DFT results

## H₂ on 4H-SiC(0001) terminated by one H atom per surface Si atom, not dissociated, surface concentration 1.02E14 cm-2
r²SCAN+rVV10 results
remark: not checked against measurements
ΔE_ads (negative means binding): -0.02 eV

## HfSiO₄ (hafnium silicate) (I4₁/amd, No. 141), Al at the Si position neighboring F at the O position, charge -1, spin 1/2, about Cs symmetry, nucleus: Al with 3 O at 1.70 Å and 1 F at 1.74 Å, part of the defect, 3.84 Å from the atom with the most spin
PBEsol on HSE06 geometries results
remark: this charge is never the stable one; the isotropic part lacks core polarization
²⁷Al isotropic hyperfine coupling constant: -0.01 MHz
²⁷Al anisotropic hyperfine constant b (A∥ = a + 2b): 0.16 MHz

## SiH₃CH₃* → CH₃* + SiH₃* on tetragonal MoSi₂(112) (Si-terminated) with 5.6 I/nm² preadsorbed, lateral cell area: 1.24 nm²
harmonic transition-state theory on rev-vdW-DF2 results
remark: this method missed its lab check on clean surfaces' barriers; the surface itself rearranges; the barrier may be far too high, as the path may not begin at the reactant's lowest pose; the layer rearranges into a higher form than its reference, and a lower one may exist; the search may have missed a lower arrangement of the layer
base-10 logarithm of the forward reaction rate constant in s⁻¹ at 200 °C: -11.8
base-10 logarithm of the forward reaction rate constant in s⁻¹ at 300 °C: -7.8
base-10 logarithm of the forward reaction rate constant in s⁻¹ at 400 °C: -5.0
300 °C reverse rate constant per site at unit coverages, log10(k/s⁻¹): -2.9

## reaction Mo((CH₃)₃CN)2(N(CH₃)₂)2* → Mo((CH₃)₃CN)(N(CH₃)₂)2* + (CH₃)₃CN* on Mo(110) precovered with 11.4 Si per nm², lateral cell area: 1.75 nm²
r²SCAN+rVV10//rev-vdW-DF2 results
remark: the same calculation in rev-vdW-DF2 missed its lab check on clean surfaces' barriers; the surface itself rearranges
forward barrier E_a,fwd, referenced to the adsorbed reactant: 0.92 eV
TS energy vs. gas-phase reactant: -2.34 eV
ΔΔE_TS (covered − clean, each vs. gas phase): 2.47 eV

## W (tungsten) (Im3̄m, No. 229), ordered alloy with Ni on 1 of 16 W sites, charge-neutral W₁₅Ni cell with Pm-3m symmetry, uniaxial tensile loading along [100], all other stress components relaxed to zero
r2SCAN meta-GGA results
separation of the neighboring tungsten atoms pulled apart most under tensile loading to 12.5% strain: 3.564 angstrom
separation of the neighboring tungsten atoms pulled apart most under tensile loading to 13.5% strain: 3.584 angstrom
separation of the neighboring tungsten atoms pulled apart most under tensile loading to 15% strain: 3.613 angstrom
separation of the neighboring tungsten atoms pulled apart most under tensile loading to 17.5% strain: 3.655 angstrom

## homogeneous gas reaction in which IrH(CO)₃ oxidatively adds HI to afford IrH₂I(CO)₃
ωB97X-D3(BJ) results
remark: the path may end in a higher isomer of the product
reaction entropy ΔS_r (298 K, 1 bar): -153.9 J/(mol K)
ZPE correction to ΔH_rxn: 14.4 kJ mol⁻¹

## the reaction CH3CH(CH3)OH* → CH3CH(CH2)OH* + H* on Rh(111) precovered with 2.5 Me-amd per nm², 1.57 nm² cell, Me-amd: N,N'-dimethylacetamidinate
harmonic transition-state theory on RPBE//rev-vdW-DF2 results
remark: any barrier to entering the layer is left out; may be too fast, as any rise to the separated fragments isn't counted
log10 of the reactive sticking coefficient at 300 °C, neglecting site blocking by the layer: -17.9

## zinc-blende SiGe, Cr at the Si position, an ordered alloy, charge 0, spin 1, about Td symmetry, nucleus: Si with 4 Ge at 2.40 Å, 5.53 Å from the atom with the most spin, mean of 6 alike
HSE06 hybrid DFT results
remark: may be spin-contaminated
Voronoi atomic spin population ρ: -0.001 electrons

## ferroelectric t-BaTiO₃(001) (P4mm) between (001)-oriented platinum plates with no voltage across them, 17 cation planes, TiO₂-terminated, fcc Pt strained to the film, abrupt single-domain model, Nb in place of all the outermost cations at the top interface, polarized toward the top interface, planes counted from the interface the polarization points away from
r²SCAN+rVV10 results
remark: not checked against measurements
cation ⟨q_Bader⟩ in cation layer 7: 2.28 e
cation ⟨q_Bader⟩ in cation layer 8: 1.56 e
cation ⟨q_Bader⟩ in cation layer 9: 2.28 e
cation ⟨q_Bader⟩ in cation layer 10: 1.56 e
cation ⟨q_Bader⟩ in cation layer 11: 2.28 e
cation ⟨q_Bader⟩ in cation layer 12: 1.56 e

## 2H-MoS₂ (space group P63/mmc) with N replacing 1.56% of the S atoms (5.8×10²⁰ cm⁻³), non-SOC calculation, bulk layered phase, ordered array of charge-neutral dopants, undoped lattice constants from r2SCAN+rVV10
TASK on r²SCAN+rVV10 geometries results
remark: not checked against measurements
energy shift upon doping of the lowest component of the split valence band maximum: -0.604 eV
spectral weight (SW) of the lowest of the levels split from the top of the valence band: 14 %
shift of the second-lowest VBM sublevel (doped − undoped): 0.140 eV
Bloch spectral weight of the second level of the split VBM in order of increasing energy: 84 %

## SiMe3(NMe2) adsorbed on fluorinated α-Al2O3(1-102), with 8.2 terminal F and 8.2 bridging F per nm², not dissociated, surface concentration 0.82E14 cm-2
rev-vdW-DF2//r²SCAN+rVV10 results
remark: not checked against measurements; the surface is metastable, as it has a lower form; a bond of the surface opens
ΔE_ads (negative means binding): -2.05 eV

## am-SiO₂ with 4.1 F per nm² of surface, ligand transfer F* + Al(C2H5)3 → C2H5* + AlF(C2H5)2, which hands C2H5 to a top Si atom (originally bonded to 3 O and 1 F), A = 1.45 nm² per surface cell
r²SCAN+rVV10 results
remark: not checked against measurements; one patch of a glass that a learned potential made; the surface is metastable, as it has a lower form
initial-state adsorption energy E_ads (negative values indicate binding): -0.74 eV
reaction energy at infinite separation of both reactants and products: -0.78 eV
reaction energy with products still adsorbed, relative to the separated reactants: -1.19 eV
E_des(product): 0.41 eV

## one adsorbed Zn atom on the bare (101̄0) surface of GaN, adsorption only, no surface reaction
r²SCAN+rVV10 results
remark: this method missed its lab check
energy gain on adsorption of an isolated atom, E(slab) + E(free atom) − E(adatom/slab): 1.20 eV

## MgO (magnesium oxide) (Fm3̄m, No. 225), Ag at the Mg position, charge +2, spin 1/2, about D4h symmetry, nucleus: Mg with 6 O at 2.05 to 2.17 Å, 3.03 Å from the atom with the most spin, mean of 8 alike
PBEsol on HSE06 geometries results
remark: the isotropic part lacks core polarization
isotropic part of the ²⁵Mg hyperfine tensor: 0.71 MHz
b(²⁵Mg) = (A∥ − a)/2: -0.09 MHz

## In-Ga-Zn oxide (amorphous, 10:1:1 metal atomic ratio), In atom (bonded to 6 O; 2.70 Å from the defect) at an O vacancy holding two H (charge +2; as one H on metal and a hydroxyl; the missing O was bonded to 2 Ga and 1 Zn; nearest metals Ga at 1.8 Å, Zn at 1.9 Å, Ga at 2.8 Å, Ga at 3.2 Å and In at 3.5 Å)
r2SCAN meta-GGA results
remark: such values missed their lab check, which had only other elements; a learned potential made the glass
QCC C_Q for In-115: -376 MHz
EFG asymmetry parameter η: 0.68

## In-Ga-Zn oxide (amorphous, 2:3:1 metal atomic ratio), O atom (bonded to 1 In and 2 Ga at 1.87 to 2.14 Å), quenched, defect-free, sample ID 5
r²SCAN with semicore states results
remark: such values missed their lab check; a learned potential made the glass
¹⁷O QCC (C_Q): 4.89 MHz

## reaction Al(N(CH3)2)3* → Al(N(CH3)2)2* + N(CH3)2* on Al/Cu-terminated η2-CuAl(001) (axes b < c < a)
harmonic transition-state theory on r²SCAN+rVV10//rev-vdW-DF2 results
remark: the same calculation in rev-vdW-DF2 missed its lab check on barriers
base-10 logarithm of the forward reaction rate constant in s⁻¹ at 200 °C: 2.2
base-10 logarithm of the forward reaction rate constant in s⁻¹ at 300 °C: 4.2
base-10 logarithm of the forward reaction rate constant in s⁻¹ at 400 °C: 5.6
300 °C reverse rate constant per site at unit coverages, log10(k/s⁻¹): 3.7
log10 of the reactive uptake coefficient per gas-surface collision at T = 300 °C: 0.0

## am-HfO₂ with a surface F concentration of 6.7 at./nm², surface Hf atom (bonded to 3 O and 3 F, and to P of the adsorbate; 2.7 Å below the adsorbate-free surface's top heavy atom) beside intact adsorbed PH3, surface concentration Γ = 0.84 nm⁻²
r²SCAN ΔSCF on r²SCAN+rVV10 geometries results
remark: its lab check passed, but had no case like this; one small patch, and a learned potential made the glass; the surface is metastable, as it has a lower form; a bond of the surface opens; less sure for a transition metal in a compound
E_B(Hf 4f7/2) − E_B(substrate Hf 4f7/2): 0.59 eV
initial-state term of ΔE_B(Hf 4f7/2) relative to the substrate line: 0.47 eV
screening component of the substrate-referenced hafnium 4f7/2 binding-energy shift: 0.12 eV

## sphalerite-structure GaN:(Zn,Mo) with 37.5 at.% Zn and 12.5 at.% Mo relative to all cations, fully relaxed, single Ga₂₄Zn₁₈Mo₆N₄₈ SQS
GGA-PBEsol results
remark: not checked against measurements; a structure wasn't relaxed in its final electronic state; a structure has almost no gap, so the k-mesh may be too coarse; sensitive to the k-mesh or electronic state
relative energy (wurtzite phase = 0): -42.0 meV per formula unit

## amorphous Si2N2O with 1.7 NH2, 3.4 OH and 3.4 NH per nm², surface N atom (bonded to 2 H and Si, and to Hf of the adsorbate; level with the adsorbate-free surface's top heavy atom; one of 2 alike) beside intact adsorbed HfBr4, coverage 0.85 per nm²
r²SCAN ΔSCF on r²SCAN+rVV10 geometries results
remark: its lab check passed, but had no case like this; one small patch, and a learned potential made the glass; the surface is metastable, as it has a lower form
N 1s core ionization energy (relative to the vacuum level of the surface with no adsorbate, calibrated using one experimental peak): 404.38 eV
E_B(N 1s) − E_B(substrate N 1s): 2.18 eV
initial-state term of ΔE_B(N 1s) relative to the substrate line: 1.55 eV
screening component of the substrate-referenced nitrogen 1s binding-energy shift: 0.63 eV

## vacant N site near the boundary between Si₃N₄ and GaN(11̄00), at a depth of 5.2 Å in amorphous Si₃N₄ from interface 2, 3-fold coordinated by Si
HISS results
remark: one site in one model; a metastable level in HSE06; the same calculation in HSE06 missed its lab check
thermodynamic charge-state transition energy (+1/0) from the valence band top of GaN: 3.94 eV

## slab of Ge(111) whose top-layer atoms are each capped with one H, etch step (*Ge)SiH2(OH) + HF(g) → *GeH + SiH2F(OH)(g) (HF breaking the last Si-Ge back bond), 1.25 nm² slab model
r²SCAN+rVV10 results
remark: its k-points omit Γ, so the gap may be too wide
energy of the highest occupied state of the initial slab, referenced to vacuum: -4.84 eV
lowest unoccupied level of the slab relative to the vacuum level before reaction: -3.36 eV
highest occupied eigenvalue of the reacted slab, referenced to the vacuum level, with no gas-phase products present: -4.69 eV

## CHCHCCHCO* on Ir(100)
rev-vdW-DF2 results
remark: this method missed its lab check
E_form (ref. CH₄(g), H₂O(g), H₂(g)): 4.20 eV

## O-deficient site (V_O) with added H close to the a-HfO₂/a-Al₂O₃ interface, within non-crystalline HfO₂, 5.5 Å from interface no. 1
TASK results
remark: one site in one model; a metastable level in HSE06; the passivant doesn't stay bonded at the defect; includes a wider rearrangement of the stack; an unsure charge correction; its depth differs with its charge; the same calculation in HSE06 missed its lab check
(+3/+2) charge transition level above the VBM of amorphous HfO₂: 4.16 eV